Computed values

Within r²SCAN, DyNiAl₂ (Cmcm) is found to have a crystallographic density D_x of 6.50 g/cm3, a decomposition energy (negative if stable) of -33 meV per atom and a N(E_F) of 0.39 per eV per atom.

Au₂GaBO₄ (I4̄) was studied in r²SCAN, where its crystallographic density D_x equals 9.73 g/cm3, its decomposition energy (negative if stable) equals 370 meV per atom and its cohesive energy E_c equals 4.53 eV atom⁻¹.

SrMn₂As₂ (I4/mmm) was studied in r²SCAN, where its crystallographic density D_x equals 5.28 g/cm3, its decomposition energy (negative if stable) equals -117 meV per atom and its cohesive energy E_c equals 3.72 eV atom⁻¹.

Within r²SCAN, SrCeH₄ (P4/mmm) is found to have a crystallographic density D_x of 4.18 g/cm3, a decomposition energy (negative if stable) of 38 meV per atom, a cohesive energy E_c of 3.15 eV atom⁻¹ and a N(E_F) of 0.30 per eV per atom.

When As4S4 (P21/c) is measured, the density is 3.5 g/cm³ (α, 298 K). Within r²SCAN+rVV10, realgar (As₄S₄) (P2₁/c) is found to have a crystallographic density D_x of 3.55 g/cm3, a decomposition energy (negative if stable) of 24 meV per atom and a cohesive energy E_c of 3.21 eV atom⁻¹.

Ti₃MoB₄ (Pm) was studied in r²SCAN, where its crystallographic density D_x equals 5.64 g/cm3, its decomposition energy (negative if stable) equals -2 meV per atom, its cohesive energy E_c equals 6.44 eV atom⁻¹ and its N(E_F) equals 0.39 per eV per atom.

Heusler Fe2MnAl (Fm-3m) (no spin) was studied in r²SCAN, where its crystallographic density D_x equals 7.43 g/cm3, its cohesive energy E_c equals 3.72 eV atom⁻¹ and its N(E_F) equals 1.663 per eV per atom.

VCo (Pm-3m) was studied in r²SCAN, where its crystallographic density D_x equals 7.57 g/cm3, its decomposition energy (negative if stable) equals -48 meV per atom, its cohesive energy E_c equals 4.85 eV atom⁻¹ and its N(E_F) equals 0.42 per eV per atom.

BaInF₅ (C2/c) was studied in r²SCAN, where its crystallographic density D_x equals 5.84 g/cm3, its decomposition energy (negative if stable) equals 16 meV per atom and its cohesive energy E_c equals 4.70 eV atom⁻¹.

Within PBEsol, TiSnSb (Fddd) is found to have a crystallographic density D_x of 7.55 g/cm3, a decomposition energy (negative if stable) of -13 meV per atom and a N(E_F) of 0.56 per eV per atom.

Hf₅AgBi₃ (P6₃/mcm) was studied in r²SCAN, where its crystallographic density D_x equals 13.74 g/cm3, its decomposition energy (negative if stable) equals 51 meV per atom, its cohesive energy E_c equals 4.81 eV atom⁻¹ and its N(E_F) equals 0.41 per eV per atom.

Experimentally, CdGa2S4 (I-4) has a density of 4.03 g/cm³ (defect chalcopyrite). defect chalcopyrite CdGa₂S₄ (I4̄) was studied in r²SCAN+U, where its crystallographic density D_x equals 3.95 g/cm3 and its decomposition energy (negative if stable) equals -30 meV per atom.

Within r²SCAN, TaNiH₃ (Cmcm) is found to have a crystallographic density D_x of 11.42 g/cm3, a decomposition energy (negative if stable) of 45 meV per atom, a cohesive energy E_c of 4.04 eV atom⁻¹ and a N(E_F) of 0.23 per eV per atom.

Within r²SCAN+rVV10, RbAgTe (P6₃/mmc) is found to have a crystallographic density D_x of 5.32 g/cm3, a decomposition energy (negative if stable) of -41 meV per atom and a cohesive energy E_c of 2.91 eV atom⁻¹.

Mg7Al22O40 (Cm) was studied in r²SCAN, where its crystallographic density D_x equals 3.61 g/cm3, its decomposition energy (negative if stable) equals 41 meV per atom and its cohesive energy E_c equals 6.19 eV atom⁻¹.

As2TeSe2 (C2/m) was studied in rev-vdW-DF2, where its crystallographic density D_x equals 5.64 g/cm3 and its decomposition energy (negative if stable) equals 2 meV per atom.

CsDyO₂ (P6₃/mmc) was studied in r²SCAN+rVV10, where its crystallographic density D_x equals 7.47 g/cm3 and its decomposition energy (negative if stable) equals -54 meV per atom.

YTiB4 (P6/mmm) was studied in r²SCAN, where its crystallographic density D_x equals 4.90 g/cm3, its decomposition energy (negative if stable) equals 28 meV per atom, its cohesive energy E_c equals 6.44 eV atom⁻¹ and its N(E_F) equals 0.24 per eV per atom.

Within r²SCAN, Rb₃OCl (Pnma) is found to have a crystallographic density D_x of 3.45 g/cm3, a decomposition energy (negative if stable) of -5 meV per atom and a cohesive energy E_c of 2.81 eV atom⁻¹.

Sr2CuCrO3S (P4/nmm) was studied in r²SCAN, where its crystallographic density D_x equals 5.27 g/cm3, its decomposition energy (negative if stable) equals 25 meV per atom and its cohesive energy E_c equals 5.10 eV atom⁻¹.

Experimentally, Al5C3N (P63mc) has a density of 3.039 g/cm³ (X-ray density, X-ray diffraction). Al₅C₃N (P6₃mc) was studied in r²SCAN, where its crystallographic density D_x equals 3.02 g/cm3, its decomposition energy (negative if stable) equals 55 meV per atom and its cohesive energy E_c equals 5.54 eV atom⁻¹.

Within r²SCAN, Sc2Ru (I4/mcm) is found to have a crystallographic density D_x of 5.34 g/cm3, a decomposition energy (negative if stable) of 64 meV per atom, a cohesive energy E_c of 5.23 eV atom⁻¹ and a N(E_F) of 0.57 per eV per atom.

As measured, Ba3V2O8 (R-3m) has a density of 5.14 g/cm³ (hexagonal, 298 K). Ba3V2O8 (R-3m) was studied in r²SCAN, where its crystallographic density D_x equals 5.16 g/cm3 and its cohesive energy E_c equals 6.08 eV atom⁻¹.

Within r²SCAN+U+rVV10, Mg₂VO₃ (Immm) is found to have a crystallographic density D_x of 4.30 g/cm3 and a decomposition energy (negative if stable) of 7 meV per atom.